Computed values

## Li3Tl (space group Fm-3m), at 4.5 GPa
DFT-PBEsol results
D(E) averaged from about 0.2 eV below to about 0.2 eV above EF: 0.348 states/eV per atom
average electron speed at the Fermi level: 9.141 10⁵ m/s